DFT results

Crystal; Symmetry; Theory; Result
Zr4CuSe8; No. 216; DFT-r2SCAN; "ε2^inter(3 eV) 5.7; ε2^inter(5 eV) 8.6"
CuMg3Y; No. 65; DFT-r2SCAN; "ε2^inter(3 eV) 7.1; ε2^inter(5 eV) 4.0"
VW2Mo5; I4/mmm; DFT-r2SCAN; "ε2^inter(0.5 eV) 21; ε2^inter(0.75 eV) 21; ε2^inter(1 eV) 28; ε2^inter(1.25 eV) 31; ε2^inter(1.5 eV) 31; ε2^inter(2 eV) 26"
PdPtSn2; P21/m; DFT-r2SCAN; "ε2^inter(3 eV) 12; ε2^inter(5 eV) 8.1"
InZn3Au4Y2; No. 115; DFT-r2SCAN; "ε2^inter(3 eV) 8.3; ε2^inter(5 eV) 6.7"
Al12Ru; No. 204; DFT-r2SCAN; "ε2^inter(3 eV) 21; ε2^inter(5 eV) 6.4"
Pd9MgSc2; No. 123; DFT-r2SCAN; "ε2^inter(0.5 eV) 61; ε2^inter(0.75 eV) 24; ε2^inter(1 eV) 13; ε2^inter(1.25 eV) 12; ε2^inter(1.5 eV) 14; ε2^inter(2 eV) 20"
La3Ag2Au; Cmmm; DFT-r2SCAN; "ε2^inter(3 eV) 6.1; ε2^inter(5 eV) 6.6"
Al4TaSc; No. 216; DFT-r2SCAN; "ε2^inter(0.5 eV) 37; ε2^inter(0.75 eV) 39; ε2^inter(1 eV) 36; ε2^inter(1.25 eV) 31; ε2^inter(1.5 eV) 32; ε2^inter(2 eV) 33"
Pt2BiTe3; No. 164; r2SCAN+rVV10; "ε2^inter(0.5 eV) 71; ε2^inter(0.75 eV) 46; ε2^inter(1 eV) 46; ε2^inter(1.25 eV) 36; ε2^inter(1.5 eV) 21; ε2^inter(2 eV) 21"
AlZn16Ca2; No. 160; DFT-r2SCAN; "ε2^inter(3 eV) 15; ε2^inter(5 eV) 3.7"
InIrHo; No. 189; DFT-r2SCAN; "ε2^inter(0.5 eV) 71; ε2^inter(0.75 eV) 69; ε2^inter(1 eV) 36; ε2^inter(1.25 eV) 28; ε2^inter(1.5 eV) 25; ε2^inter(2 eV) 13"
Ba2RhAuGa; P4/nmm; DFT-r2SCAN; "ε2^inter(0.5 eV) 39; ε2^inter(0.75 eV) 32; ε2^inter(1 eV) 30; ε2^inter(1.25 eV) 28; ε2^inter(1.5 eV) 19; ε2^inter(2 eV) 10"
SnIn7; No. 225; DFT-r2SCAN; "ε2^inter(3 eV) 5.0; ε2^inter(5 eV) 0.98"
InAgSc; No. 187; DFT-r2SCAN; "ε2^inter(3 eV) 11; ε2^inter(5 eV) 7.1"
GaAl7; Fm-3m; DFT-r2SCAN; "ε2^inter(3 eV) 7.0; ε2^inter(5 eV) 1.3"